Calculated properties

PdO2 (palladium dioxide) (P4_2/mnm, #136)
functional: HSE06 with spin-orbit coupling
HSE06+SOC band gap: 0.45 eV
E_inv (HSE06, negative for inverted bands): 0.54 eV
topological bandgap Eg,topo (HSE06): 0.00 eV

ordered Cs0.5Li0.5Bi (R-3m, #166)
functional: HSE06 with spin-orbit coupling
HSE06+SOC band gap: 0.00 eV
E_inv (HSE06, negative for inverted bands): -0.38 eV
topological bandgap Eg,topo (HSE06): 0.00 eV

PbS (lead(II) sulfide) (P6_3/mmc, #194)
functional: HSE06 with spin-orbit coupling
HSE06+SOC band gap: 0.04 eV
E_inv (HSE06, negative for inverted bands): -0.04 eV
topological bandgap Eg,topo (HSE06): 0.04 eV